Computed values

4H-SiC (P63mc, No. 186), Ta in an interstitial position, best-case growth conditions for incorporation, μ_Ta = -0.98 eV with the elemental standard state as zero by r²SCAN with HSE06 band edges (remark: a lower state may be missing; not checked against measurements) → ΔEf(q = +2) with the Fermi energy at the VBM 7.34 eV, ΔEf(q = +1) with the Fermi energy at the VBM 9.08 eV, ΔEf(q = 0) with the Fermi energy at the VBM 11.57 eV, ΔEf(q = -1) with the Fermi energy at the VBM 14.39 eV, E_form (EF at midgap) 10.48 eV
monoclinic ZrO2 (P21/c, No. 14), Rh substitutional on Zr, dopant-favourable growth limit, (Δμ_Rh, Δμ_Zr) = (-0.32, -8.68) eV with respect to the elements by r²SCAN with HSE06 band edges (remark: a lower state may be missing; not checked against measurements) → ΔEf(q = +5) with the Fermi energy at the VBM -0.41 eV, ΔEf(q = +3) with the Fermi energy at the VBM -0.48 eV